DFT results

LiLuC2O6 in R-3, +0.8% strain applied along the [0001] axis / r²SCAN+D4 / lowest optical phonon at the zone centre (negative if imaginary) 100.9 cm⁻¹ / mean electronic relative permittivity 2.885 / long-wavelength refractive index (mean over directions) 1.698 / birefringence (extraordinary less ordinary index) -0.213
Zr4CN3 in I4/mmm / DFT (PBEsol) / lowest optical phonon at the zone centre (negative if imaginary) 158.7 cm⁻¹ / resistivity from phonons at 300 K (in the basal plane) 11.51 μΩ cm / resistivity from phonons at 300 K (along c) 19.24 μΩ cm / electron-phonon coupling constant λ 0.532 / electrons' mean free path at 300 K 7.516 nm
NiCuTe in F-43m, -1% biaxial strain in the (001) plane / DFT (LDA) / lowest optical phonon at the zone centre (negative if imaginary) 121.1 cm⁻¹
As2O3 in P31c, at 7.5 GPa / DFT (PBEsol) / lowest optical phonon at the zone centre (negative if imaginary) 86.71 cm⁻¹ / mean electronic relative permittivity 6.172 / long-wavelength refractive index (mean over directions) 2.484 / birefringence (extraordinary less ordinary index) 0.187; vs measured: As2O3 (claudetite, P21/c) at ambient pressure: size of the birefringence 0.14 (greatest minus least index); As2O3 (cubic, Fd-3m) at ambient pressure: refractive index 1.7537 (single crystal, at 589 nm, 298 K)
Ca2Ge4AsP3 in Pm, applied [010]–[001] shear of +2.25% / r²SCAN+rVV10 / lowest optical phonon at the zone centre (negative if imaginary) 72.38 cm⁻¹
Ga2Al2N3As in P3m1, (0001)-plane biaxial strain: +2% / PET-MAD-S 1.6 (machine-learned potential) / lowest optical phonon at the zone centre (negative if imaginary) 81.73 cm⁻¹
magnesium cadmium mercury selenide MgCd2HgSe4 in I-42m, ε_biax = +2.4% in the (001) plane, all other strains zero / hybrid DFT (HSE06) / lowest optical phonon at the zone centre (negative if imaginary) 40.92 cm⁻¹
Sr4CaS5 in I4/mmm / DFT (PBEsol) / lowest optical phonon at the zone centre (negative if imaginary) 53.72 cm⁻¹ / mean electronic relative permittivity 4.917 / long-wavelength refractive index (mean over directions) 2.217 / birefringence (extraordinary less ordinary index) 0.001
Ba3MgO4 in Cmmm / PBEsol+D3 / lowest optical phonon at the zone centre (negative if imaginary) -182.5 cm⁻¹
β-Sn in I41/amd, +1% uniaxial strain along [001], other dimensions held / DFT (LDA) / lowest optical phonon at the zone centre (negative if imaginary) 48.81 cm⁻¹
In5AsSb4 in I-4 / DFT (r2SCAN) / lowest optical phonon at the zone centre (negative if imaginary) 51.09 cm⁻¹
γ-Ge3N4, +1% strain applied along the [001] axis / DFT (r2SCAN) / lowest optical phonon at the zone centre (negative if imaginary) 151.7 cm⁻¹
Sc2ZnGeO6 in R3 / DFT (PBEsol) / lowest optical phonon at the zone centre (negative if imaginary) 101.6 cm⁻¹
AgBiOSe in P4/nmm, (110)-plane biaxial strain: -1.5% / DFT (r2SCAN) / lowest optical phonon at the zone centre (negative if imaginary) 27.59 cm⁻¹
MnP-type NiGe, -1% strain applied along the [001] axis / DFT (PBEsol) / lowest optical phonon at the zone centre (negative if imaginary) 106.5 cm⁻¹
Sn2Ge2SSe3 in Pm, ε_biax = +3% in the (001) plane, all other strains zero / r²SCAN+rVV10 / lowest optical phonon at the zone centre (negative if imaginary) 34.18 cm⁻¹